| Formula | Case | Theory | Remark | Result |
|---|---|---|---|---|
| S diffusion along the coherent interface of Cu(111) with two sheets of h-BN | periodic interface cell with 1:1 surface cells, 0° between the lattices, BN strain 0.7% × 0.7% | r2SCAN+rVV10 | the same calculation in r2SCAN missed its lab check; an idealized interface | energy difference between substitutional S and the most stable state of S there 0.00 eV; energy of the S_Cu–v_Cu pair above the most favourable S configuration there 0.56 eV; excess energy of interstitial or interstitialcy S over the most favorable S state there 1.04 eV |
| S diffusion along the Σ5 (001) twist grain boundary in fcc Ir | - | RPBE | the same calculation in r2SCAN missed its lab check | energy difference between substitutional S and the most stable state of S there 0.00 eV; energy of the S_Ir–v_Ir pair above the most favourable S configuration there 0.43 eV; excess energy of interstitial or interstitialcy S over the most favorable S state there 1.11 eV |